First-principles data

Crystal & Space group & System & Functional & Remark & Result \\
\hline
CdAlSbSe & R3m & (01-15) slab & r²SCAN & may be polar & surface formation energy 0.66 J/m² \\
TaAs$_{6}$O$_{12}$ & R-3 & - & Meep, on r²SCAN & - & wire-grid PER at 365 nm 0.4 dB; 365 nm transmittance as a wire-grid polarizer 95 % \\
ordered Sr$_{0.25}$Ca$_{0.75}$SnO$_{3}$ & Pm & - & r²SCAN & - & magnetic moment 0.00 μ_B/atom \\
chalcopyrite magnesium germanium phosphide & - & - & an optimally tuned hybrid (PBE-based) & - & tuned short-range Hartree–Fock exchange fraction 23.0 %; spread Ω of the Wannier function used in the optimal tuning 2.94 Å² \\